First-principles data

When initially bare Si(100), with buckled dimers (p(2×2)), after adsorbing 3.4 H per nm² (1.18 nm² cell) is calculated with r²SCAN+rVV10 (remark: from a provisional projection), the ⟨ICOHP⟩ of intact Si–Si back bonds, before modification, surface Si sites taking up 1 added H is -5.59 eV and the ICOHP_avg,after of retained Si–Si back bonds for surface Si coordinated by 1 added H is -5.33 eV.
When a rearranged form of amorphous SiO2 with OH, after adsorbing 2.8 HF per nm² (1.45 nm² cell) is calculated with r²SCAN+rVV10 (remark: a rebuilt layer, which a real surface needn't reach; from a provisional projection; one patch of a glass that a learned potential made), the initial-state average ICOHP of the back bonds to Si left unbroken, for surface O that gains 1 added H neighbours is -8.92 eV and the mean ICOHP of the intact O–Si back bonds after modification, for surface O bonded to 1 added H is -9.20 eV.
When β-Si$_{3}$N$_{4}$(10$\bar{1}$0) (clean starting surface, Cl(ads) surface density 13.6 nm⁻²) (lateral cell area of 1.32 nm²) is calculated with r²SCAN+rVV10 (remark: a rebuilt layer, which a real surface needn't reach; from a provisional projection), the average ICOHP of uncleaved nitrogen–silicon back bonds before the surface is modified (raised surface N with 1 added Cl attached) is -10.25 eV and the mean post-modification ICOHP of the unbroken back bonds to silicon for a lifted surface nitrogen atom bonded to 1 of the added chlorine atoms is -7.60 eV.